1. a-InGaZnO4 (cooling rate 3 K/ps), O atom (neighbours Ga at 1.93 Å (which has 4 O), In at 2.11 Å (5 O), In at 2.20 Å (5 O)), pristine structure from quench run 6, 1 eV line broadening, absolute energy scale set by the measured peak of ZnO: r²SCAN with half a core hole (remark: such values missed their lab check; a learned potential made the glass) energy of the 5th of 5 peaks in the oxygen K-edge X-ray absorption spectrum 546.1 eV
2. amorphous Ga-Zn oxide (Ga:Zn = 5:1), O atom (neighbours Ga at 1.82 Å (which has 4 O), Zn at 1.91 Å (4 O), Ga at 1.92 Å (5 O)), defect-free, quenched sample 4, 1 eV broadening, energy scale calibrated to ZnO's measured peak: r²SCAN with a full core hole (remark: such values missed their lab check; a learned potential made the glass) energy of the 5th of 5 peaks in the oxygen K-edge X-ray absorption spectrum 545.9 eV
3. amorphous indium zinc oxide with an atomic In:Zn ratio of 1:3, O atom (neighbours Zn at 1.86 Å (which has 3 O), Zn at 1.95 Å (4 O), Zn at 2.02 Å (4 O), Zn at 2.12 Å (5 O); 2.69 Å from the defect) at an O vacancy (charge +2; the missing O was bonded to 1 In and 3 Zn; nearest metals Zn at 2.2 Å, Zn at 2.4 Å, Zn at 2.4 Å, In at 2.6 Å and Zn at 3.1 Å), broadened by 1 eV, energy scale aligned to the experimental peak of ZnO: r²SCAN with half a core hole (remark: such values missed their lab check; a learned potential made the glass) energy of the 5th of 5 peaks in the oxygen K-edge X-ray absorption spectrum 546.2 eV